Simulation summary

Crystal; Space group; Case; Method; Remark; Result
ZnSiO3; #12; -2.25% uniaxial strain along [010], other dimensions held; PW91; doubtful; direction-averaged hole mass m_h (harmonic mean) 1.133 m_e
TiNbO4; #119; +1.2% biaxial strain in the (001) plane; CHGNet 0.3.0 (machine-learned potential); -; average volume per atom 13 A^3/atom
BaMg4La; #216; -; DFT-r2SCAN; doubtful: it includes the strain energy of another functional's geometry; ΔE_f -0.1 eV/atom
CuInSe2; #160; -2% uniaxial strain along [11-20]; DFT-PBEsol; -; "electronic density of states near the Fermi level (within about 0.2 eV) 0.129 states/eV per atom; strain energy per atom 1.699 meV per atom; σ_uniaxial (tensile > 0) -1.154 GPa"
SnGeSb4Te8; -; ultrathin sheet; DFT-PBE; -; EA 4.2 eV
ZnSiN2; #156; -; DFT-PBE; -; computed bandgap 0.7 eV
WMoO6; Pmn21; -1% biaxial strain in the (010) plane; rev-vdW-DF2; -; electron band mass 0.67 m_e
Pb6OTe5; #12; -1.2% biaxial strain in the (001) plane; DFT-PBE; -; "lattice parameter a 23.22 Å; lattice constant b 4.500 Å; c lattice constant 7.888 Å; crystallographic density D_x 8.066 g cm⁻³; ⟨d_NN⟩ 2.947 Å; shortest O–X distance (X in the first shell) 2.322 Å"
YSc2GaN4; #123; -0.75% biaxial strain in the (001) plane; PET-MAD-S 1.6 (machine-learned potential); -; "strain energy per atom 1.397 meV per atom; average in-plane stress (σ_xx + σ_yy)/2 (tensile > 0) -2.545 GPa"
TlPbBr3; Pm-3m; -; GW (G0W0 from PBE); -; computed lowest direct bandgap 2.283 eV
SnGe; #12; +2.25% biaxial strain in the (001) plane, other dimensions held; PET-OMAD-S (machine-learned potential); -; "strain energy per atom 9.182 meV per atom; average in-plane stress (σ_xx + σ_yy)/2 (tensile > 0) 2.752 GPa"
cubic SrTiO3; Pm-3m; at 2 GPa; TPSS; doubtful; direction-averaged hole mass m_h (harmonic mean) 1.124 m_e
CdCaCl4; -; ultrathin sheet; HSE06@PBE; -; computed lowest direct bandgap 5.432 eV
TiVCd; #107; -; DFT-r2SCAN; -; "electronic density of states near the Fermi level (within about 0.2 eV) 0.950 states/eV per atom; average electron speed at the Fermi level 2.585 10⁵ m/s"
Mo5Ni; Cmmm; at 7.5 GPa; EAM (force field); -; average volume per atom 15 A^3/atom
Sr2HfRuO6; #87; +1% biaxial strain in the (100) plane; RPBE; -; "electronic density of states near the Fermi level (within about 0.2 eV) 0.295 states/eV per atom; spin polarization around the Fermi energy -99.42 %; maximum atom-resolved spin moment 1.375 Bohr magnetons; strain energy per atom 2.366 meV per atom; average in-plane stress (σ_xx + σ_yy)/2 (tensile > 0) 2.742 GPa"
BiSbSeTe2; -; sheet, +3% uniaxial strain along a shortest lattice vector; DFT-PBEsol; -; "lattice parameter a 4.335 Å; lattice constant b 7.253 Å; ⟨d_NN⟩ 2.978 Å; z_max − z_min of the atomic positions 7.046 Å; shortest Bi–X distance (X in the first shell) 3.027 Å; longest Bi–X distance (X = first-shell neighbor) 3.054 Å"
GaAlN2; #156; -; DFT-PBE; -; computed lowest direct bandgap 2.587 eV
Sn2GeSi; Pmm2; +3% biaxial strain in the (001) plane; DFT-PBEsol; doubtful; electronic density of states near the Fermi level (within about 0.2 eV) 0.080 states/eV per atom
MgCd2ZnO4; #6; -1.6% biaxial strain in the (100) plane; PBE+D4; -; electron band mass 0.14 m_e
La4FeRu3Si4; #121; -; MS2; -; electronic density of states near the Fermi level (within about 0.4 eV) 0.656 states/eV per atom
MgCdZn2O4; Pmm2; -1% biaxial strain in the (100) plane; DFT (LDA); -; electron band mass 0.17 m_e
NbTa3O8; P4/mmm; -; MACE-MPA-0 (machine-learned potential); -; elastic stiffness c44 31.73 GPa
Cr3NiBi4; #164; -; DFT-r2SCAN; -; "crystallographic density D_x 9.636 g cm⁻³; ⟨d_NN⟩ 2.807 Å; lattice parameter a 4.212 Å; c lattice constant 11.79 Å; average distance from the Bi site to its 6 nearest neighbors 2.845 Å"